At the r2SCAN+rVV10 level, a surface Hf atom (bonded to 4 O and 2 F, and to N of the adsorbate; 0.9 Å below the adsorbate-free surface's top heavy atom; one of 2 alike) beside intact adsorbed HfCp(NMe2)3 on monoclinic HfO2(001) after fluorination, with 7.6 F atoms/nm² in bridge sites (surface concentration Γ = 0.95 nm⁻²) (remark: one of several forms of this termination; the surface is metastable, as it has a lower form) shows a shortest Hf-O bond distance of 1.94 Å, a Hf-O bond length (max) of 2.44 Å, a shortest Hf-F bond distance of 2.10 Å, a Hf-F bond length (max) of 2.16 Å and a surface–adsorbate Hf–N bond length of 2.34 Å.
According to r2SCAN+rVV10, a Hf atom (bonded to 4 O, and to Ru of the surface) of intact adsorbed Hf(OEt)4 on clean Ru(0001) (surface concentration Γ = 0.63 nm⁻²) has a shortest Hf-O bond distance of 1.92 Å, a Hf-O bond length (max) of 2.12 Å, a length of the Hf-Ru bond to the substrate of 2.61 Å and a z coordinate relative to the highest non-hydrogen atom of the slab without adsorbate of 2.3 Å.